With PET-OMat-S (machine-learned potential), we obtain for CSe2 (space group P-3m1) (remark: doubtful: it includes the strain energy of another functional's geometry) a total-energy difference E − E_Cmce of 657.5 meV per atom.

With GGA-PBEsol, we obtain for Pb<sub>2</sub>CdSnSe<sub>4</sub> (space group No. 156) a calculated E<sub>g</sub>^dir of 1.082 eV.

Calculations on Ga3AlNAs3 (space group P3m1) with SevenNet-0 (machine-learned potential) yield an E<sub>form</sub> of -0.21 eV atom⁻¹.

With PBEsol+DMFT, we obtain for MnCo2Sn (space group Fm-3m) (+1.5% biaxial strain in the (111) plane) a highest long-lived on-site d-electron moment in the paramagnetic (PM) phase of 3.552 μ_B and a maximum short-time (τ = 0) d-shell moment of 3.702 μ_B.

With PBEsol+SOC, we obtain for Ni<sub>3</sub>Fe (space group No. 47) (remark: doubtful: it includes the strain energy of another functional's geometry) a total-energy difference E − E_Pm-3m of 34.68 meV per atom.

Calculations on Ti<sub>2</sub>CrCoPt<sub>2</sub>Al<sub>2</sub> (space group No. 115) with GGA-PBEsol yield a volume of 13.6 Å³ per atom.

With DD-PBE0, we obtain for K2NaLaF6 (space group I4/m) a calculated band gap of 11.58 eV.

With HSE, we obtain for In<sub>2</sub>TiCl<sub>6</sub> (space group No. 164) a calculated band gap of 2.13 eV.

With DFT-LDA, we obtain for MgCd<sub>5</sub>S<sub>2</sub>Te<sub>4</sub> (space group No. 156) (remark: doubtful: the gap is so narrow that the bands may be crossed or inverted) a calculated E<sub>g</sub>^dir of 0.114 eV.

Calculations on V<sub>4</sub>HfSiN<sub>2</sub> (space group No. 187) with SevenNet-0 (machine-learned potential) yield a volume of 12.5 Å³ per atom.

Calculations on Ru<sub>8</sub>Si (space group No. 139) (+2.4% uniaxial strain parallel to [110]) with GGA-PBEsol yield a volume of 13.4 Å³ per atom.

With HSE, we obtain for In2Al6Sb5As3 (space group P3m1) (-1.5% biaxial strain in the (0001) plane, other dimensions held) a calculated E<sub>g</sub>^dir of 0.407 eV and a median optical excitation energy of 4.411 eV.